GaAl7N8 (Cm), Zn on Al's site, an ordered alloy, on the 2a site with 4 N neighbours at a mean 1.90 Å / DD-RSH-CAM / distance from the Zn atom to its nearest neighbour, N (charge +1): 1.91 Å / displacement of the Zn atom from the lattice site (charge +1): 0.13 Å / distance from the Zn atom to its nearest neighbour, N (charge 0): 1.97 Å / displacement of the Zn atom from the lattice site (charge 0): 0.17 Å / distance from the Zn atom to its nearest neighbour, N (charge -1): 2.03 Å / displacement of the Zn atom from the lattice site (charge -1): 0.01 Å